Calculated properties

PbGe3O8 (space group Immm, no. 71) / RPBE (remark: doubtful: it includes the strain energy of another functional's geometry) / PbO2–GeO2 mixing energy (P42/mnm endmembers as reference): 85.22 meV per atom